Simulation summary

DFT (r2SCAN) predicts that Cd2ZnSeS2 (#36) has a formation energy of -0.84 eV/atom. DFT-PBEsol gives ScAsSSe3 (#1) a G_VRH of 14.56 GPa, a VRH Young's modulus of 36.45 GPa, a VRH Poisson's ratio of 0.252, a polycrystalline longitudinal sound velocity of 3.186 km/s and a S-wave velocity of the polycrystalline material of 1.835 km/s. M06-SX predicts that YSc2AlN4 (R-3m) has a computed E_g^dir of 2.665 eV. MACE-MPA-0+D3(BJ) (machine-learned potential) predicts that Ca3Sb2S4Te2 (#166) (+1.5% equibiaxial strain in (0001), other strain components zero) has an E_strained − E_unstrained of 3.946 meV/atom and an average in-plane normal stress (+ tensile, − compressive) of 1.563 GPa. HISS predicts that Ti4AuZnC2 (P-6m2) has a mean atomic volume of 13.6 A^3/atom. GFN1-xTB (tight binding) predicts that Ge5C3 (Cm) (-1% biaxial strain in the (001) plane) has a mean atomic volume of 15.4 A^3/atom. DFT (LDA) predicts that TiCu (#51) (remark: doubtful: it relaxed to a cell whose proportions differ from the given one's by over 8%; without LO-TO splitting) has an ω_max(Γ) of 285 cm-1. DFT (r2SCAN) gives Ta4Au (#87) (+2% (110) biaxial strain) a lowest Γ-point phonon frequency excluding acoustic modes (imaginary reported as negative) of 94.75 cm-1. r2SCAN+D3(BJ)-ATM predicts that MgCdZn2Se4 (I-42m) has a formation energy of -0.95 eV/atom. MACE-MPA-0 (machine-learned potential) predicts that Ge6STe5 (#164) has a mean atomic volume of 25.9 A^3/atom. hybrid DFT (HSE06) predicts that Sr2AlFeO6 (#225) (remark: not the ground state) has a G_VRH of 117.0 GPa, a VRH Young's modulus of 288.2 GPa, a maximum phonon frequency at Γ (simulation cell) of 776.8 cm-1, a highest spin magnetic moment among all atomic sites of 2.681 μB, a VRH Poisson's ratio of 0.231 and a polycrystalline longitudinal sound velocity of 7.792 km/s. HSE12 predicts that Cr5Cu (#10) has a computed VBM–CBM gap of 0.00 eV.